Simulation summary

PET-OMAD-S (machine-learned potential) gives a sheet of SnGeSSe (ε_biax = +1% in plane) an elastic strain energy of 1.424 meV/atom and an average in-plane stress (tensile positive) of 0.519 N/m.
SevenNet-l3i5 (machine-learned potential) gives CsGaSeTe (Pmm2) a volume of 40.7 Å^3/atom.
DFT (PBEsol) gives ordered Ga0.5Al0.5N (Pmc2_1) (uniaxial strain ∥ [010]: -2%) an ε(0) of 9.4.
DFT (PBE) gives TiWO5 (Pmn2_1) (under biaxial strain of +0.75% in the (100) plane) an electron effective mass of 0.78 mₑ.